DFT results

clean (110) surface of molybdenum, reaction C6H17N2Si* + H2O → SiMe2(NMe2)2 + OH* at a full inhibitor layer of bis(dimethylamino)dimethylsilane (bound by SiMe2(NMe2)2 → SiC6H17N2* + ½ H2; 2.0 per nm²), in-plane cell area 1.54 nm²; RPBE//r2SCAN+rVV10 (remark: r2SCAN+rVV10 missed its lab check on layers' densities and losses); apparent barrier (transition state vs. separated reactants) 0.84 eV
clean C54-TiSi2(001), reaction MoO2Cl2 → MoO2Cl* + Cl* at a full inhibitor layer of 3-hexyne (bound by hexyne → C6H9* + H*; 2.6 per nm²), less one molecule per cell,, in-plane cell area 1.57 nm²; r2SCAN+rVV10 (remark: not checked against measurements; the slab has a lower form); apparent barrier (transition state vs. separated reactants) -3.36 eV; E_a from the adsorbed state 1.36 eV; reaction energy from the separated reactants to the adsorbed products -3.64 eV
amorphous HfO2 with 6.7 OH per nm², reaction O-H* + MoOF4 → O-MoOF3* + HF, 1.19 nm² cell; r2SCAN+rVV10 (remark: this method missed its lab check on barriers; one patch of a glass that a learned potential made; the products lie above the transition state; the saddle covers only part of the step); apparent barrier (transition state vs. separated reactants) -1.51 eV
TiN (100), bare, reaction [C4H12NSi]* + Zr(NMe2)4 → NMe2* + [C4H12NSi]Zr(NMe2)3* (Zr(NMe2)4 = tetrakis(dimethylamido)zirconium) at a full inhibitor layer of bis(dimethylamino)dimethylsilane (bound by SiMe2(NMe2)2 → SiC4H12N* + C2H6N*; 1.1 per nm²), in-plane cell area 1.78 nm²; optB88-vdW//r2SCAN+rVV10 (remark: not checked against measurements; a higher saddle may lie on the way; from a constrained structure, not a true saddle); apparent barrier (transition state vs. separated reactants) 2.00 eV; E_a from the adsorbed state 3.01 eV
non-crystalline Al2O3 with 7.2 surface OH groups per square nanometer, reaction MoOF4 → MoOF3* + F* at a full inhibitor layer of (dimethylamino)trimethylsilane (bound by SiMe3(NMe2) + H* → SiC3H9* + C2H7N; 2.7 per nm²), in-plane cell area 1.11 nm²; HSE06-D3(BJ)//r2SCAN+rVV10 (remark: not checked against measurements; from a constrained structure, not a true saddle; one patch of a glass that a learned potential made; the slab has a lower form); apparent barrier (transition state vs. separated reactants) 0.35 eV; E_a from the adsorbed state 1.06 eV; change in transition-state energy on inhibition, inhibited minus uninhibited, most favourable site on each surface 0.96 eV
clean (111) surface of copper, reaction RuO4 → RuO3* + O* at a full inhibitor layer of 1,2,4-triazole (bound by triazole → C2H2N3* + ½ H2; 5.4 per nm²), less one molecule per cell,, in-plane cell area 1.48 nm²; optB88-vdW//r2SCAN+rVV10 (remark: not checked against measurements; an unconfirmed saddle; the inhibitors move aside, over an unknown barrier); apparent barrier (transition state vs. separated reactants) -1.39 eV; E_a from the adsorbed state 1.07 eV; change in transition-state energy on inhibition, inhibited minus uninhibited, most favourable site on each surface 0.50 eV
a-Si3N4 with 4.3 NH2/nm² and 4.3 NH/nm², reaction [C2H3O2]* + MoCl5 → Cl* + [C2H3O2]MoCl4 at a full inhibitor layer of acetic acid (bound by AcOH + NH2* → C2H3O2* + NH3; 4.3 per nm²), in-plane cell area 1.16 nm²; rev-vdW-DF2//r2SCAN+rVV10 (remark: not checked against measurements; an unconfirmed saddle; its edge-sharing tetrahedra may be unusually reactive; one patch of a glass that a learned potential made; the slab has a lower form); apparent barrier (transition state vs. separated reactants) 1.20 eV; E_a from the adsorbed state 1.92 eV
non-crystalline SiO2 with 4.1 surface OH groups per square nanometer, reaction O-[C3H9Si]* + RuCp2 → O-Ru(C5H5)* + [C3H9Si]C5H5 (RuCp2 = bis(cyclopentadienyl)ruthenium) at a full inhibitor layer of (dimethylamino)trimethylsilane (bound by SiMe3(NMe2) + H* → SiC3H9* + C2H7N; 2.8 per nm²), in-plane cell area 1.45 nm²; rev-vdW-DF2//r2SCAN+rVV10 (remark: not checked against measurements; a higher saddle may lie on the way; one patch of a glass that a learned potential made; the slab has a lower form); apparent barrier (transition state vs. separated reactants) 3.63 eV; E_a from the adsorbed state 4.08 eV